DFT results

| formula | symmetry | system | theory | remark | result |
|---|---|---|---|---|---|
| GeHf$_2$ | I4/mcm, no. 140 | Ge-site Pd (Pd$_{Ge}$), doped with 12.5% palladium | DFT (r2SCAN) | - | lattice constant a 6.604 Å; lattice constant c 5.310 Å; mean distance from the doped site to its 10 nearest neighbours 2.798 Å; change in volume per atom 0.531 % |
| Co$_2$Ge$_4$La$_3$ | C2/m, no. 12 | (010) surface, slab thickness = 4.2 Å | BEEF-vdW | doubtful: it includes the strain energy of another functional's geometry | surface energy 1.07 J/m² |